Computed values

AlCo2Ni [#119], (100)-oriented surface, 5.4 Å thin film by PBEsol -> average nearest-neighbor distance ⟨dNN⟩ 2.410 Å, separation of the film's two opposite outermost atomic planes 3.709 Å, minimum nearest-neighbour distance 2.378 Å
ordered Hf0.5Ti1.5Ga [#26], (010)-oriented surface, 8.3 Å thin film by r2SCAN -> average nearest-neighbor distance ⟨dNN⟩ 2.670 Å, separation of the film's two opposite outermost atomic planes 6.573 Å, minimum nearest-neighbour distance 2.601 Å
monoclinic wolframite-type CuWO4 [P2/c], (010) surface, 5.5 Å film by HSE06 (remark: not the ground state) -> average nearest-neighbor distance ⟨dNN⟩ 1.852 Å, separation of the film's two opposite outermost atomic planes 4.118 Å, minimum nearest-neighbour distance 1.767 Å
Nb5Ga3 [I4/mcm], (101) surface, 9.0 Å film by r2SCAN -> average nearest-neighbor distance ⟨dNN⟩ 2.658 Å, separation of the film's two opposite outermost atomic planes 7.524 Å, minimum nearest-neighbour distance 2.547 Å
ordered Ga0.6Al0.4P0.6Sb0.4 [#160], (11-20)-oriented surface, 6.1 Å thin film by r2SCAN -> average nearest-neighbor distance ⟨dNN⟩ 2.405 Å, separation of the film's two opposite outermost atomic planes 4.946 Å, minimum nearest-neighbour distance 2.318 Å
TaAu2Cu [P4mm], (110) surface, 10.1 Å film by r2SCAN -> average nearest-neighbor distance ⟨dNN⟩ 2.683 Å, separation of the film's two opposite outermost atomic planes 8.388 Å, minimum nearest-neighbour distance 2.607 Å
Al6Cu5Ni [#65], (010)-oriented surface, 6.2 Å thin film by r2SCAN -> average nearest-neighbor distance ⟨dNN⟩ 2.539 Å, separation of the film's two opposite outermost atomic planes 4.260 Å, minimum nearest-neighbour distance 2.526 Å
BiInPd2Ti2 [#122], (110)-oriented surface, 8.8 Å thin film by r2SCAN -> average nearest-neighbor distance ⟨dNN⟩ 2.611 Å, separation of the film's two opposite outermost atomic planes 7.274 Å, minimum nearest-neighbour distance 2.532 Å